Computed values

- low-density amorphous InGaZnO$_{4}$ (4.75 g/cm³), hydroxyl's O at interstitial H (charge -1; with two electrons trapped on metals): r²SCAN ΔSCF (remark: a learned potential made the glass; without the cell's charged background, about 0.2 eV higher per unit of positive charge; some sites may ionize in a larger cell; some sites aren't minima in HSE06; some sites include a lasting rearrangement of the glass; most sites are probably less stable than at charge +1) avg. ΔBE(O 1s) (34 sites, vs. mean O BE of the defect-free film) 1.09 eV, lowest of 34 site-resolved oxygen 1s binding-energy shifts, with the oxygen mean in the defect-free film taken as zero -0.10 eV, E$_{b}$(O 1s, highest of 34 sites) − E$_{b}$(O 1s, defect-free film mean) 2.08 eV
- polar o-phase (Pca21) Hf$_{0.5}$Zr$_{0.5}$O$_{2}$(001) with RuAl(110) top and bottom contacts shorted together, 8 cation planes thick, ordered alloy, CsCl-type RuAl strained to fit the film, abrupt single-domain model, polarization counted from cubic fluorite, with 1/2 O added for each outermost cation at its top interface, polarized away from the top interface, planes counted from the interface that the polarization points away from: r²SCAN+rVV10 (remark: not checked against measurements) average cation Bader charge in cation layer 1 2.59 e, average cation Bader charge in cation layer 2 2.67 e, average cation Bader charge in cation layer 3 2.67 e, average cation Bader charge in cation layer 4 2.67 e, average cation Bader charge in cation layer 5 2.67 e, average cation Bader charge in cation layer 6 2.67 e
- AlN(0001) with 6.0 × 10¹⁴ HF/cm² adsorbed on an initial termination of 75% Al–OH and 25% Al–H$_{2}$O, 1.00 nm² surface cell: HSE06//r²SCAN+rVV10 (remark: a rebuilt layer, which a real surface needn't reach; the polar slab has an unscreened field; the starting surface has a lower form) shift of the vacuum level from the unmodified surface, relative to the potential deep in the slab 1.31 eV
- heavily selenium-doped BP (F-43m, 2.7×10²¹ dopant atoms/cm³ on 6.25% of the phosphorus sites), periodic dopants in charge state q = 0, undoped lattice parameters from r2SCAN, w/o SOC: TASK on r²SCAN geometries (remark: not checked against measurements) number of conduction-band electrons per donor 1
- hexagonal lanthanum sesquioxide, O–Ge complex (O$_{i}$–Ge$_{La}$), charge +2, spin 1/2, about C1 symmetry, nucleus: O with 1 Ge at 1.77 Å and 3 La at 2.64 to 2.65 Å, 2.71 Å from the atom with the most spin: r²SCAN on HSE06 geometries quadrupolar coupling constant χ of oxygen-17 -5.87 MHz, integrated spin magnetization in the atom's Voronoi volume 0.026 electrons
- otherwise clean AlAs(110), reaction H* + H* → H2(g) (recombinative desorption) at two bonded surface atoms (Al-H and As-H), 1.36 nm² cell: HSE06-D3(BJ)//r²SCAN+rVV10 (remark: not checked against measurements) ΔE$_{rxn}$ (to separated products) 0.29 eV, energy of reaction to the adsorbed products, without desorption 0.14 eV, desorption energy of the gas-phase product 0.15 eV
- nitrogen solute at the Σ5 (310)[001] coincidence-site-lattice symmetric tilt boundary in bcc tungsten, most energetically favourable site, 1 impurity atom per 0.79 nm²: r²SCAN r$_{min}$(N–W) measured from the solute 1.98 Å, Q$_{Bader}$(N solute) -1.54 e, Voronoi volume of the N solute 10.8 Å^3
- the gas-phase protolysis SiH3N(CH3)2 + (CH3)2NNH2 → SiH3NHN(CH3)2 + HN(CH3)2: ωB97M-V//ωB97X-D3(BJ) enthalpy of reaction at 298 K -1.6 kJ mol⁻¹, ΔG$_{rxn}$ (100 °C, 1 bar) -0.6 kJ mol⁻¹, ΔG$_{rxn}$ (200 °C, 1 bar) -0.2 kJ mol⁻¹, ΔG$_{rxn}$ (300 °C, 1 bar) 0.3 kJ mol⁻¹, ΔG$_{rxn}$ (400 °C, 1 bar) 0.7 kJ mol⁻¹
- MgZnO$_{2}$ in space group Pmc2₁ with 3.12% Nb substitution on the Zn sublattice, 6.6×10²⁰ cm⁻³, long-range-ordered alloy, regularly spaced neutral dopants, constrained to the pristine r2SCAN cell, no SO coupling: TASK on r²SCAN geometries (remark: the same calculation in HSE06 missed its lab check) calculated bandgap shift of the undoped host with the same number of added electrons and a uniform compensating background -0.048 eV, absorption-edge blueshift for the pristine host with as many added electrons and a uniform compensating background 0.652 eV, electron optical mass in the jellium-doped pure host at equal carrier density 0.456 m₀, unscreened ω$_{p}$ of the jellium-compensated pristine host at equal electron concentration 1.41 eV
- WC (P-6m2), Ta migration by the vacancy mechanism, on W's site, paired with a vacancy of W: PBEsol on r²SCAN geometries (remark: not checked against measurements) solute–vacancy binding energy (positive = attractive) 0.26 eV
- amorphous oxide of In and Zn in the atomic ratio 1:2, O atom (bonded to 1 In and 3 Zn; 2.74 Å from the defect) at interstitial H (charge -1; as H on metal; nearest metals Zn at 1.6 Å, In at 1.8 Å, Zn at 2.4 Å, Zn at 2.9 Å and Zn at 3.1 Å): r²SCAN (remark: such values missed their lab check; a learned potential made the glass; usually not the lowest form at this charge) oxygen-17 quadrupolar coupling C_Q -1.04 MHz, quadrupolar asymmetry parameter η$_{Q}$ 0.66
- MoS2, recoiling Mo atom, 2H polytype, bonded to 6 S, 150-atom cell at 0 K, at r2SCAN+rVV10's lattice, kicked about 3° off the line of one of its bonds, away from that neighbour, 42° from pointing at a bonded neighbour, 47° from the c axis, on a line that passes 1.3 Å from the S atom 3.8 Å ahead, one trajectory after a recoil of 27.1 eV: PBEsol on r²SCAN geometries (remark: not checked against measurements) maximum potential energy along the trajectory relative to the perfect crystal 19.12 eV
- monoclinic HfO$_{2}$(001) hydroxylated to 7.6 bridged OH groups/nm², Hf atom (in C7H11HfN; bonded to N and 5 C, and to 3 O of the surface) of the adsorbed product of the step O-H* + O-Hf(C5H5)(NMe2)2* → (O)2Hf(C5H5)(NMe2)* + HNMe2 (earlier: HfCp(NMe2)3 binds at O-H and loses NMe2 as HNMe2), areal coverage of 0.95 per square nanometer: r²SCAN on r²SCAN+rVV10 geometries (remark: the product may have lower forms) net Bader charge of the hafnium atom in the ground state 2.44 e, Bader charge of Hf with the core hole (hole charge included) 2.47 e, Bader electrons gained by the adsorbate upon core-hole creation (overestimates the charge transfer) 0.47
- dissociation of adsorbed SiH$_{3}$CH$_{3}$ into SiH$_{2}$CH$_{3}$* and H* on Si-terminated Mo$_{3}$Si(110) bearing 7.4 CH$_{3}$ per nm², surface cell area 1.35 nm²: RPBE//rev-vdW-DF2 (remark: not checked against measurements; the layer rearranges into a higher form than its reference, and a lower one may exist; the layer rearranges into a lower form than its reference; the layer has a lower arrangement that the search missed) Δ$_{r}$E for separately adsorbed species -0.53 eV
- Y$_{3}$Al$_{5}$O$_{12}$ garnet, substitutional C on the O site: r²SCAN (remark: this charge state isn't settled) nearest-neighbour C–O distance, charge state +6 1.25 Å, displacement of C from the lattice site in charge state +6 2.65 Å
- BP (boron monophosphide) (F$\bar{4}$3m, cubic), under (111)[11$\bar{2}$] shear, all other stress components relaxed: GGA-PBEsol shear component of the Cauchy stress at an imposed shear strain of 42% 25.5 GPa, shear component of the Cauchy stress at an imposed shear strain of 45.5% 26.1 GPa, shear component of the Cauchy stress at an imposed shear strain of 49% 26.2 GPa, shear component of the Cauchy stress at an imposed shear strain of 50.7% 26.0 GPa, shear component of the Cauchy stress at an imposed shear strain of 52.5% 21.7 GPa